compound & symmetry & case & theory & remark & density of electronic states g(E) within roughly 0.2 eV on either side of the Fermi level [states/eV per atom] \\
\hline
CsTlBr$_{3}$ & No. 221 & in the CsTlCl$_{3}$ lattice & DFT (PBEsol) & - & 0.194 \\
ZnGa$_{2}$As$_{2}$ & No. 65 & in the MgGa$_{2}$As$_{2}$ lattice & PBE+D3 & doubtful: the k-mesh, or the interpolation on it, may be too coarse & 0.426 \\